Simulation summary

1. P42/mnm TiO2(110) on F-43m TbNiSb(110): r²SCAN+rVV10 with HSE06 band edges (remark: 4f levels left out) valence band offset ΔE$_v$ (positive if lower in TbNiSb) -3.12 eV, conduction band offset ΔE$_c$ (positive if lower in TbNiSb) -0.191 eV
2. InGaAs$_2$(112) [P$\bar{4}$m2] [zincblende (110)] with a Bi$_2$O$_2$Se(103) [I4/mmm] overlayer: r²SCAN+rVV10 with HSE06 band edges valence band offset ΔE$_v$ (positive if lower in InGaAs$_2$) -0.766 eV, conduction band offset ΔE$_c$ (positive if lower in InGaAs$_2$) -0.377 eV